Calculated properties

r²SCAN predicts that a randomly substituted solid solution of Ca3GeO0.25N0.75 (space group Pm-3m, no. 221) has an enthalpy of mixing of -9.2 meV per atom, an interaction parameter Ω of -0.244 eV per shared site, a net spin magnetic moment per atom of 0.03 Bohr magnetons per atom, a density of 3.17 g/cm³ and a departure of the cell volume from Vegard's law (positive if larger) of 0.0 %.
HSE06 gives N_O–V_Ga in β-gallium(III) oxide (remark: N_O–v_Ga can rearrange into a lower defect) a M_tot (q = +4) of 0 μB, a M_tot (q = +3) of 1 μB and a M_tot (q = -3) of 1 μB.